Computed values

1. Ti<sub>4</sub>Al<sub>2</sub>CN in P-3m1, -1.2% (10-10) biaxial strain: DFT (PBEsol) cell parameter along the c axis 13.39 Å, crystallographic density D<sub>x</sub> 4.329 g/cm^3, mean nearest-neighbour (NN) spacing 2.247 Å, distance from carbon to the closest atom in its first coordination shell 2.070 Å, distance from carbon to the furthest atom in its first coordination sphere 2.085 Å, strain component in the direction normal to (10-10) 0.601 % [measured: unstrained Ti2AlC0.5N0.5 (alloy, 211 MAX phase, P63/mmc): density = 4.2 g/cm³]
2. bromellite (beryllium oxide), under uniaxial strain of +3% in the [11-20] direction: DFT (PBEsol) ΔE vs. the undeformed cell 6.887 meV per atom, uniaxial normal stress (compression negative) 10.74 GPa